First-principles data

crystal & case & theory & remark & result \\
\hline
two-atom system of uncharged Kr and Sb in free space & lowest electronic state found, the interaction energy over the bare nuclei's repulsion & scalar-relativistic r2SCAN & not checked against measurements & screening function at an interatomic distance of 2.2 Å 0.000293; screening function at an interatomic distance of 2.4 Å 0.000204; screening function at an interatomic distance of 2.6 Å 0.000153; screening function at an interatomic distance of 2.8 Å 9.23e-05; screening function at an interatomic distance of 3 Å 5.44e-05; screening function at an interatomic distance of 3.25 Å 2.67e-05 \\
two-atom system of uncharged Te and Re in free space & lowest electronic state found, the interaction energy over the bare nuclei's repulsion & scalar-relativistic r2SCAN & not checked against measurements; lacks spin-orbit coupling, which matters here & screening function at an interatomic distance of 1.1 Å 0.00389; screening function at an interatomic distance of 1.2 Å 0.00278; screening function at an interatomic distance of 1.3 Å 0.00198; screening function at an interatomic distance of 1.4 Å 0.00140; screening function at an interatomic distance of 1.5 Å 0.000969; screening function at an interatomic distance of 1.6 Å 0.000640 \\